Simulation summary

Calculations on Pb₆S₅Te (C2/m) with AM05 yield a ΔEf of -0.4 eV/atom.